DFT results

Calculations on interstitial hydrogen close to the interface between SiO2 and GaN(1-100) (distance to interface 2 = 2.9 Å, in a-SiO2, CN(O) = 1 at q = +1, CN(Ga) = 2 at q = -1) with TASK (remark: one site in one model; one charge is only metastable; its depth differs with its charge; the same calculation in HSE06 missed its lab check) yield an ε(+1/0) − E_VBM, GaN of 4.16 eV and an ε(+1/-1) − E_VBM, GaN of 3.13 eV.
With DFT-HSE06, we obtain for Ga_Si near the Si3N4/GaN polar-face interfaces (2.8 Å into the amorphous Si3N4 from interface 2, the N face, (000-1), of GaN against Si3N4, at a site bonded to 4 N) (remark: one site in one model; the glass itself may hold the carrier; this method missed its lab check) an ε(0/-1) − E_VBM, GaN of 0.87 eV, a trap depth below the GaN conduction band edge, 0/-1 transition of 2.34 eV, a thermodynamic transition level ε(0/-1) relative to the valence band maximum of amorphous Si3N4 of 0.51 eV and a depth of the (0/-1) defect level below the conduction band edge of amorphous Si3N4 of 3.93 eV.